tetragonal Ba2HfO4 (space group I4/mmm, no. 139) | r2SCAN | bulk modulus K 120 GPa
tetragonal RuNi2Pt2Pd (space group P4mm, no. 99) | r2SCAN (remark: doubtful) | V/N 13 Å3/atom
C3H6N8 (space group P-1), +1% biaxial strain in the (001) plane | r2SCAN+D4 | calculated direct gap Eg,dir 4.425 eV
LuRhH6 (space group R-3m) | DD-RSH-CAM | calculated band gap 1.7 eV
orthorhombic BiSbOSe2 (space group Cmc21, no. 36) | MACE-MPA-0+D3(BJ) (machine-learned potential) | formation energy -0.7 eV atom⁻¹
orthorhombic Hf5Ir (space group Cmmm, no. 65), at 4 GPa | MGGAC | near-Fermi-level density of states (DOS, window half-width ≈ 0.2 eV) 1.082 states/eV per atom
tetragonal NbCu2 (space group I4/mmm, no. 139), cell parameters taken from MoCu2 | PBEsol | C13 186.0 GPa | C33 283.4 GPa | C44 130.3 GPa | ν (Hill average) 0.354 | polycrystalline longitudinal sound velocity 5.788 km s⁻¹ | S-wave velocity of the polycrystalline material 2.751 km s⁻¹
tetragonal CaAgAsS4 (space group I-4, no. 82), I-4-ordered, unlike-pair fraction 78% | LDA (remark: doubtful: it includes the strain energy of another functional's geometry) | relative energy vs. the I-4 ordering with 100% heteroatomic pairs -25.18 meV per atom
tetragonal CsRbK2Sr4Bi4 (space group I4mm, no. 107) | PBEsol | calculated direct gap Eg,dir 0.686 eV
rhombohedral Hf2MnCo3 (space group R-3m, no. 166) | r2SCAN (remark: doubtful) | bulk modulus K 161 GPa
Cu2CdSnTe4 (space group I-42m) | r2SCAN+D3(BJ) (remark: doubtful: it includes the strain energy of another functional's geometry) | formation energy -0.2 eV atom⁻¹
cubic UAuCu4 (space group F-43m, no. 216) | r2SCAN (remark: doubtful) | V/N 15 Å3/atom
Ruddlesden-Popper Ba2ZrO4, +3% shear deformation between [001] and [100] | SevenNet-l3i5 (machine-learned potential) | E(ε) − E(0) 2.345 meV per atom | shear stress 1.421 GPa
Ca3Ag2Ga (space group P4/mmm), +2% biaxial strain in the (100) plane | PET-MAD-S 1.6 (machine-learned potential) | E(ε) − E(0) 3.659 meV per atom | mean biaxial stress (tension positive) 1.239 GPa
Nb4WCr3N4 (space group Amm2) | mBEEF (remark: doubtful: it includes the strain energy of another functional's geometry) | formation energy -0.7 eV atom⁻¹
monoclinic WMo2TaO8 (space group P2/m, no. 10), +2.25% shear deformation between [100] and [001] | PET-OMAD-S (machine-learned potential) | E(ε) − E(0) 5.489 meV per atom | shear stress 6.962 GPa
rhombohedral Te (space group R-3, no. 148) | PBEsol (remark: doubtful: it relaxed to a cell whose proportions differ from the given one's by over 8%) | calculated band gap 0.0 eV; vs expt.: Te (P3121): band gap 0.33 eV (0 K)
U4Te3O4 (space group I4/mmm) | HSE06 | largest single-site spin moment (m_max) 1.934 μB
monoclinic PdCo3SiGe3 (space group Cm, no. 8), biaxial ε∥ = -1.6%, (100) plane | HISS | V/N 13 Å3/atom
tetragonal WRu4 (space group I4/m, no. 87) | SevenNet-l3i5 (machine-learned potential) (remark: without LO-TO splitting) | highest Γ-point phonon frequency 172 cm⁻¹
C12H12Cl4CuN2 (space group P-1) | HSE06+D3(BJ) | formation energy -0.2 eV atom⁻¹
L21 MnPd2In | LDA | element-resolved orbital moment for the most magnetic element 0.023 μB
cubic Ti6IrNi (space group Pm-3, no. 200) | PBEsol | near-Fermi-level density of states (DOS, window half-width ≈ 0.2 eV) 1.318 states/eV per atom
rhombohedral Co4NiVS8 (space group R3m, no. 160), biaxial ε∥ = +1%, (0001) plane | r2SCAN | V/N 15 Å3/atom